## monoclinic ZrO$_2$, Cl–vacancy complex ($\mathrm{Cl_{O}}$–$\mathrm{V_{O}}$), charge 0, spin 1/2, on the O site with 3 Zr at a mean 2.09 Å and the O site with 3 Zr at a mean 2.09 Å, about C1 symmetry, nucleus: Zr with 7 O at 2.07 to 2.27 Å, 3.09 Å from the atom with the most spin
hybrid DFT (HSE06) results
remark: hardly checked against measurements for such a metal; much of the isotropic part may be the PAW potential's error; the isotropic part is numerically unsure by about 3 MHz; the orbital term is left out, and may be large; the isotropic part lacks core polarization
⁹¹Zr hyperfine interaction tensor eigenvalue closest to zero: 13.5 MHz
A(⁹¹Zr) principal value (middle in magnitude): 31.4 MHz
A(⁹¹Zr) principal value (largest in magnitude): 38.6 MHz

## HfZrO$_4$ in Pc, No. 7, W substitutional on Hf, polar orthorhombic phase, Hf and Zr in alternate (001) planes, charge +1, spin 1/2, about C1 symmetry, nucleus: Zr with 7 O at 2.03 to 2.28 Å, 3.49 Å from the atom with the most spin
hybrid DFT (HSE06) results
remark: hardly checked against measurements for such a metal; the isotropic part is numerically unsure by about 3 MHz; the isotropic part lacks core polarization
⁹¹Zr hyperfine interaction tensor eigenvalue closest to zero: -7.62 MHz
A(⁹¹Zr) principal value (middle in magnitude): -8.31 MHz
A(⁹¹Zr) principal value (largest in magnitude): -9.08 MHz